Calculated properties

According to HSE06, Ir<sub>Si</sub> in 4H-silicon carbide (substitutional site 2b, coordination number 4 with C ligands, mean bond length at the site 1.89 Å) has a d<sub>min</sub>(Ir–C), q = +1 of 1.96 angstrom, a magnitude of the Ir displacement from its lattice site for defect charge +1 of 0.02 angstrom, a d<sub>min</sub>(Ir–C), q = 0 of 1.99 angstrom, a magnitude of the Ir displacement from its lattice site for defect charge 0 of 0.03 angstrom, a d<sub>min</sub>(Ir–C), q = -1 of 2.01 angstrom and a magnitude of the Ir displacement from its lattice site for defect charge -1 of 0.02 angstrom.